compound  system  functional  remark  result
second transition state in the aqueous oxidation of the In-As bond of In(OH)2(H2O)-AsH2 (a cluster model of InAs) by H2O2 with H3O⁺  3 further explicit waters, etchant at 1 mol/L, its parts already together, multistep oxidation; at this point: 2 H transfers  B3LYP-D4/C-PCM  -  indium–arsenic separation along the bond to the leaving group 2.638 Å; imaginary frequency (absolute value) 280 cm⁻¹
first transition state in the aqueous oxidation of the In-As bond of In(OH)2(H2O)-AsH2 (a cluster model of InAs) by H2O2  3 further explicit waters, etchant at 1 mol/L, multistep oxidation; at this point: As-O forms, O-O breaks and 2 H transfers  B3LYP-D4/C-PCM  -  indium–arsenic separation along the bond to the leaving group 2.585 Å; imaginary frequency (absolute value) 548 cm⁻¹
second TS in the In-As bond-breaking reaction of the InAs model cluster In(OH)₂(H₂O)-AsH₂ with HF₂⁻(aq)  3 further explicit waters, etchant at 1 mol/L, a path on which the metal first binds the new group; at this point: H transfer  B3LYP-D4/C-PCM  -  indium–arsenic separation along the bond to the leaving group 2.605 Å; imaginary frequency (absolute value) 544 cm⁻¹
the third transition state in the aqueous cleavage of the In-As bond of InCl2(H2O)-AsH2 (a cluster model of InAs) by HCl  3 further explicit waters, etchant at 1 mol/L, its parts already together, a path on which the metal first binds the new group; at this point: In-As breaks  B3LYP-D4/C-PCM  the vibrations don't confirm a saddle  indium–arsenic separation along the bond to the leaving group 3.846 Å; imaginary frequency (absolute value) 25 cm⁻¹
the intermediate in the aqueous cleavage of the In-As bond of InCl2(H2O)-AsH2 (a cluster model of InAs) by acid hydrolysis with H3O⁺  3 further explicit waters, etchant at 1 mol/L, hydrolysis; at this point: with the bond whole and no new group other than water on the metal  B3LYP-D4/C-PCM  -  indium–arsenic separation along the bond to the leaving group 2.721 Å
first-formed intermediate in the aqueous reaction of HCl with the InAs model cluster InCl₂(H₂O)-AsH₂ that cleaves the indium–arsenic bond  3 further explicit waters, etchant at 1 mol/L, its parts already together, a path on which the metal first binds the new group; at this point: with the bond whole and a new group other than water on the metal  B3LYP-D4/C-PCM  -  indium–arsenic separation along the bond to the leaving group 2.598 Å
first transition state in the aqueous cleavage of the In-As bond of In(OH)2(H2O)-AsH2 (a cluster model of InAs) by acetic acid  3 further explicit waters, etchant at 1 mol/L, a path on which the metal first binds the new group; at this point: In-O forms  B3LYP-D4/C-PCM  -  indium–arsenic separation along the bond to the leaving group 2.578 Å; imaginary frequency (absolute value) 57 cm⁻¹; length of the forming In–O bond 2.950 Å; angle of the bond being formed to the leaving-group bond 78 deg